## rhombohedral CaMgCu$_2$ [R$\bar{3}$m, rhombohedral]
r2SCAN meta-GGA results
permittivity at 633 nm (ε1): -11
permittivity at 633 nm (ε2): 5.5

## orthorhombic V$_3$Rh$_3$Pt$_2$ [Immm, orthorhombic]
r2SCAN meta-GGA results
states at the Fermi level: 0.65 per eV per atom

## monoclinic LaYMn$_2$Si$_2$C [Cm, monoclinic]
r2SCAN meta-GGA results
mean Bader charge (La): 1.49 e
mean Bader charge (Y): 1.74 e
mean Bader charge (Mn): 0.42 e
mean Bader charge (Si): -1.17 e
mean Bader charge (C): -1.73 e

## monoclinic La$_4$BiPSe$_2$ [P2/m, monoclinic]
r²SCAN+rVV10 results
interband ε2 (0.5 eV): 11
interband ε2 (0.75 eV): 8.0
interband ε2 (1 eV): 3.8
interband ε2 (1.25 eV): 1.9
interband ε2 (1.5 eV): 1.4
interband ε2 (2 eV): 3.8

## monoclinic CePr$_3$Pm$_2$N$_6$ [C2/m, monoclinic]
r2SCAN meta-GGA results
interband ε2 (3 eV): 6.0
interband ε2 (5 eV): 3.3

## C6H6ClN [Pnma]
r²SCAN+rVV10 shifted to the HSE06 gap results
onset of direct absorption at 1 per μm: 4.04 eV
calculated onset above band gap: 0.45 eV
onset of direct absorption at 10 per μm: 4.16 eV
direct absorption at 589 nm: 0.00 per μm
efficiency of an ideal solar cell 0.5 μm thick by direct absorption: 0.0 %

## KNaTeO3 [P-3, no. 147]
r2SCAN meta-GGA results
electron mass (in the ab plane): 1.2 m_e
electron mass (along c): 4.0 m_e

## InNb4Te8 [Imm2]
HSE06 hybrid DFT results
calculated least direct gap: 0.64 eV

## rhombohedral Ca$_2$Zn$_{16}$Al [R3m, rhombohedral]
r2SCAN meta-GGA results
elastic constant (C11): 150 GPa
elastic constant (C12): 48.7 GPa
elastic constant (C13): 39.4 GPa
elastic constant (C33): 167 GPa
elastic constant (C44): 49.9 GPa
elastic constant (C14): -2.6 GPa

## monoclinic C$_6$H$_8$CoO$_4$ [C2/c, monoclinic]
r²SCAN+rVV10 results
site moments (Co): 2.55 μB

## monoclinic Mg$_3$Rh$_4$B$_2$ [P2/m, monoclinic]
r2SCAN meta-GGA results
field gradient Vzz (B): 0.35 ×10²¹ V/m²
field gradient's asymmetry (B): 0.03
quadrupole coupling size (B): 0.346 MHz
highest NQR line (B): 0.173 MHz

## trigonal HgVCl$_2$ [P$\bar{3}$m1, trigonal]
r²SCAN+U+rVV10 results
electron mass (in the ab plane): 0.18 m_e
electron mass (along c): 2.9 m_e